First-principles data

formula  system  theory  remark  result
Si0.5Ge0.5(100)-(2×1), with one Cl on each dimer atom  etch step (*Ge)(*GeCl)(*Si)SiCl + Cl2(g) → (*GeCl)(*Si)SiCl2 + *GeCl (Cl2 breaking the Si-Ge back bond), 1.22 nm² cell  RPBE//r2SCAN+rVV10  not checked against measurements; one random arrangement of the alloy  adsorption energy before reaction (negative if bound) 0.12 eV; ΔE from the separated reactants to the product -0.09 eV
Ru(CO)5/CH3CH(CH3)OH thermal ALD process for Ru on Ru(0001)  doses: 10 Pa for 2 s then 100 Pa for 10 s, with 5 s purges  a mean-field microkinetic model on rev-vdW-DF2 (worse than guessing on published processes)  this model missed its lab check; the model has no sink for the precursor's carbon, so any that stays limits growth; unlimited, CVD-like growth from an endless supply of gas, with solid C favoured  net Ru deposition per ALD cycle at 100 °C 1.3 atoms/nm²; net Ru deposition per ALD cycle at 200 °C 1100 atoms/nm²; net Ru deposition per ALD cycle at 300 °C 86000 atoms/nm²; net Ru deposition per ALD cycle at 400 °C 130000 atoms/nm²
the gas-phase ion-pair formation e⁻ + HfCp(NH2) → HfCp⁺ + NH2⁻ + e⁻  -  r2SCAN-D4//ωB97X-D3(BJ)  not checked against measurements; a ground state's spin is unsure  thermochemical reaction threshold ΔE(0 K) 9.78 eV
bare W(110)  reaction HfCp2Cl2 → C10H9Cl2Hf* + H* (by C-H scission; HfCp2Cl2 = dichlorobis(cyclopentadienyl)hafnium) at a full inhibitor layer of acetic acid (bound by AcOH → C2H3O2* + ½ H2; 7.4 per nm²), 1.48 nm² cell, gas at 10 Pa  transition-state theory on r2SCAN+rVV10  not checked against measurements; from a constrained structure, not a true saddle; the final products' energy is unknown; the inhibitors move aside, over an unknown barrier; with estimated vibrations  log10 of net reaction events per site per second at 150 °C, disregarding competing reactions -68.5; log10 of net reaction events per site per second at 250 °C, disregarding competing reactions -55.8; log10 of net reaction events per site per second at 350 °C, disregarding competing reactions -47.1